rev-vdW-DF2 gives Ge1 Si7 Ta1 W3 [P4mm] (remark: doubtful: it includes the strain energy of another functional's geometry) a formation energy of -0.18 eV/atom.
MACE-MPA-0 (machine-learned potential) gives Ag1 Ir1 Mo1 W1 [Pmm2] a formation energy of 0.18 eV/atom.
SevenNet-l3i5 (machine-learned potential) gives MgBe3Cd2Se6 [P1] a formation energy of -0.78 eV/atom.
SevenNet-0 (machine-learned potential) gives La1 O1 Se2 Te1 [P4/nmm] a formation energy of -1.57 eV/atom.
PET-OMat-S (machine-learned potential) predicts that Ni1 Pd2 Si8 Ti5 [Pm] has a formation energy of -0.54 eV/atom.
PBEsol gives CaMgGe [P4/nmm] a formation energy of -0.57 eV/atom.
PBEsol gives C4 Ge3 Si1 [Cm] a formation energy of 0.66 eV/atom.
HSE06 gives In1 Rh3 [Pmmn] (remark: doubtful: it includes the strain energy of another functional's geometry) a formation energy of -0.26 eV/atom.
PBEsol predicts that Ta3Co4Ge2Si2 [Immm] has a formation energy of -0.55 eV/atom.
WC gives GaAlO3 [R3c] a formation energy of -2.49 eV/atom.
PBEsol predicts that Al1 Ru4 Ta3 [R-3m] has a formation energy of -0.49 eV/atom.
WC predicts that Al2 O1 Sc6 [Fm-3m] has a formation energy of -0.96 eV/atom.